DFT (r2SCAN) gives Al3BN2P2 in P3m1 a volume of 13 Å^3/atom. DFT (r2SCAN) gives MnGa2 in P6/mmm a volume of 16 Å^3/atom. r2SCAN+D3(BJ)-ATM gives SrAg2Ga in R-3m (uniaxially strained by +1.6% along [1-100]) a volume of 24 Å^3/atom. r2SCAN+rVV10 gives Au2AgIn in I-4m2 a volume of 18 Å^3/atom. GAM predicts that LaAuZn2Ge in Fmm2 has a volume of 22 Å^3/atom. r2SCAN+SOC gives HfIr2Zn in P4/mmm a volume of 15 Å^3/atom. DFT (r2SCAN) predicts that CaPbWO6 in P312 has a volume of 14 Å^3/atom. PET-OMAD-S+D3(BJ) (machine-learned potential) predicts that Ba3NP in P63/mmc has a volume of 27 Å^3/atom. r2SCAN+D3(BJ) predicts that B2BrI5 in Pm has a volume of 38 Å^3/atom. DFT (r2SCAN) predicts that YAgNiGe2 in I-4m2 has a volume of 18 Å^3/atom. hybrid DFT (HSE06) gives NiBiIn4 in P4/mmm a volume of 25 Å^3/atom. hybrid DFT (HSE06) gives CuAuCdSiTe4 in I-4 a volume of 29 Å^3/atom.